compound  space group  system  functional  remark  result
CoFe  Imma  (001) surface, 7.9 Å film  DFT-PBE  doubtful: it includes the strain energy of another functional's geometry  surface energy 2.48 J/m2
ordered Ge0.1Si0.9  No. 160  neutral Si vacancy (V_Si) (site 1 of 9), 30-atom cell, Ge-rich  DFT-PBEsol  -  E_f 3.49 eV
Cd3SSe2  Cm  neutral Cd vacancy (site 6 of 6), 36-atom cell, from the pure elements  AM05  doubtful: it includes the strain energy of another functional's geometry  E_f 3.54 eV
ordered Sn0.25Si0.25Ge0.5  No. 156  substitutional As on the Ge site (As_Ge) (next to 1 Ge and 3 Sn), under +2% of biaxial strain in the (0001) plane, 5.56% As  DFT (LDA)  -  unit-cell parameter a 4.146 Å; cell length c 6.701 Å; ⟨dNN⟩ (dopant site, 4-fold coordination) 2.598 Å; relative change in volume per atom -0.021 %